{"compound": "elementary step cyclo[CH(O)CHCHCHCHCH]* + O* -> cyclo[CCHCH(O)CHCHCH]* + OH* on the W(110) surface", "method": "optB88-vdW//rev-vdW-DF2", "remark": "not checked against measurements", "reaction energy for separately adsorbed reactants and products [eV]": 0.83}
{"compound": "vitreous AlN", "system": "reaction Al-N + CH3OH → Al-OCH3 + H-N of one molecule with one Al-N bond, one typical site with d(Al–N) = 1.89 Å, CN(attacked Al) = 4 N, CN(leaving N) = 4 Al, ∠Al–N–Al = 100°, 121° and 122° to this bond", "method": "PBE0-D3(BJ) on r²SCAN+rVV10 geometries", "remark": "the same calculation in r2SCAN+rVV10 missed its lab check on reaction energies; a learned potential made the glass; other bonds change too; the search is unsure in glasses with a metal; the molecule falls apart with no barrier; the attacked bond doesn't fully break", "reaction energy relative to the gas-phase molecule and the pristine glass (negative = exothermic) [eV]": 4.72}
{"compound": "the reaction CCO* → C2* + O* on Rh(111) precovered with 3.0 CHC per nm²", "system": "1.01 nm² cell", "method": "rev-vdW-DF2", "remark": "not checked against measurements", "reaction energy for separately adsorbed reactants and products [eV]": 1.23}
{"compound": "reaction Ti(CH3)2Cp2* + H* → Ti(CH3)Cp2* + CH4* on N/Ti-terminated TiN(100)", "method": "RPBE//rev-vdW-DF2", "remark": "this method puts whole depositions too far uphill", "reaction energy for separately adsorbed reactants and products [eV]": -0.46}
{"compound": "vitreous CaMgSi2O6", "system": "reaction Mg-O + NH3 → Mg-NH2 + H-O of one molecule with one Mg-O bond, at one 2.1 Å bond picked for a low transition state, with the attacked Mg bonded to 5 O, and the leaving O to 1 Si, 2 Mg and 1 Ca at angles of 94°, 96° and 163° to the bond", "method": "r²SCAN on r²SCAN+rVV10 geometries", "remark": "the same calculation in r2SCAN+rVV10 missed its lab check on reaction energies; a learned potential made the glass; other bonds change too; the search is unsure in glasses with a metal", "reaction energy relative to the gas-phase molecule and the pristine glass (negative = exothermic) [eV]": 0.69}
{"compound": "reaction Al(CH3)(Cp)* → Al(Cp)* + CH3* on Al-terminated NiAl(100)", "method": "RPBE//rev-vdW-DF2", "remark": "this method puts whole depositions too far uphill; an adsorbate's ring lies on the surface, and has nearly left its metal", "reaction energy for separately adsorbed reactants and products [eV]": -0.24}
{"compound": "IrO(chd)* → IrO* + chd* on the Ir(100) surface", "system": "chd: 1,3-cyclohexadiene", "method": "rev-vdW-DF2", "remark": "this method puts whole depositions too far uphill", "reaction energy for separately adsorbed reactants and products [eV]": -1.20}
{"compound": "dissociation of adsorbed cyclo[CH(SiH3)CHCHCHCH] into adsorbed Cp and adsorbed SiH3 on Ni/Si-terminated NiSi(010), with axes b < a < c", "method": "rev-vdW-DF2", "remark": "not checked against measurements; a pose with a barely broken bond is lower", "reaction energy for separately adsorbed reactants and products [eV]": 0.00}